We ran TASK on a neutral Ti-on-Ru antisite (next to 3 Ta and 5 Ti) in Ti4TaRu3Cu2 (Cm) (30-atom cell) and found that its average DOS within approximately ±0.4 eV of the Fermi level is 0.699 states/eV per atom.
We ran DFT (PBEsol) on a substitutional bismuth impurity at the aluminum site (site 4 of 7) in Al₄Mo (Cm, #8) (sublattice concentration 1/24) and found that its average DOS within approximately ±0.4 eV of the Fermi level is 0.217 states/eV per atom.
We ran hybrid DFT (HSE06) on SrPdIn (P31m) and found that its average DOS within approximately ±0.4 eV of the Fermi level is 0.465 states/eV per atom.
We ran DFT (r2SCAN) on Cu_Ag in GaAgLa6 (C2/m, No. 12) (substitution level 1/4) and found that its average DOS within approximately ±0.4 eV of the Fermi level is 1.131 states/eV per atom.